Calculated properties

At the r²SCAN+rVV10 level, the (001) facet of CH3NH3AsO2·H2O in P21, no. 4 (outermost layer H (out of 3 H), subsurface O, from the bulk band edges) shows a valence band maximum below the vacuum level of 5.45 eV. At the HSE level, the (001) facet of K2HgCl4·H2O in Pbam, no. 55 (outermost layer 2 H, subsurface 2 Cl, from the bulk band edges) shows a valence band maximum below the vacuum level of 7.44 eV. At the r²SCAN+rVV10 level, the (010) facet of ordered SrTe0.75S0.25 in P2/c, no. 13 (outermost layer 2 Te, subsurface 2 Sr, from the bulk band edges) shows a valence band maximum below the vacuum level of 4.88 eV. At the r²SCAN level, the (103) facet of ordered BeSe0.5S0.5 in I-42d, no. 122 (outermost layer a half-occupied layer of Be, subsurface Se, from the bulk band edges) shows a valence band maximum below the vacuum level of 6.46 eV. At the HSE level, the (101) surface of AgPb4O4Cl in P4/n (ending in Pb over Pb, from the bulk band edges) shows a valence band maximum below the vacuum level of 5.26 eV. According to r²SCAN, the (011) facet of In(SeO3)(OH) in P-1, no. 2 (outermost layer SeO (out of SeO2), subsurface O, O (out of SeO2) and InO, from the bulk band edges) has a valence band maximum below the vacuum level of 7.23 eV. At the HSE level, the (010) facet of CuAlSeS in Cc, no. 9 (outermost layer Cu, subsurface AlSeS, from the bulk band edges) shows a valence band maximum below the vacuum level of 6.18 eV. According to HSE, the (0001) surface of CrSiTe3 in R-3 (ending in 3 Te over Si, from the bulk band edges) has a valence band maximum below the vacuum level of 5.43 eV. According to r²SCAN, the (110) facet of Mg2CdZnS4 in I-42m, no. 121 (outermost layer S, subsurface 2 Mg, from the bulk band edges) has a valence band maximum below the vacuum level of 6.35 eV. At the HSE level, the (111) facet of thortveitite-type manganese(II) pyrovanadate (outermost layer O, subsurface O, from the bulk band edges) shows a valence band maximum below the vacuum level of 7.24 eV. Experimentally, Mn2V2O7 (phase not stated) has an ionisation energy of 5.5 eV (film, UPS). According to r²SCAN+rVV10, the (-111) facet of C13H13AgN4O3S in P-1, no. 2 (outermost layer a half-occupied layer of H, subsurface CH, from the bulk band edges) has a valence band maximum below the vacuum level of 5.38 eV. At the HSE level, the (20-1) facet of Ag3P11 in Cm, no. 8 (outermost layer 2 P, subsurface P and Ag, from the bulk band edges) shows a valence band maximum below the vacuum level of 5.32 eV. According to HSE, the (010) facet of NaSc(HPO4)2 in Cc, no. 9 (outermost layer HO, subsurface 2 O, O, H, a half-occupied layer of P, PO, O and HO, from the bulk band edges) has a valence band maximum below the vacuum level of 8.66 eV. According to HSE, the (101) facet of Ba2YFe3O8 in P4/mmm, no. 123 (outermost layer a half-occupied layer of O, subsurface O and BaFe, from the bulk band edges) has a valence band maximum below the vacuum level of 4.51 eV. At the r²SCAN level, the (010) surface of BaPbSi2O6 in Cmcm (ending in Ba over 4 O, from the bulk band edges) shows a valence band maximum below the vacuum level of 4.70 eV. According to r²SCAN+rVV10, the (001) surface of AlPS4 in P-42c (ending in 2 S over AlP, from the bulk band edges) has a valence band maximum below the vacuum level of 6.43 eV.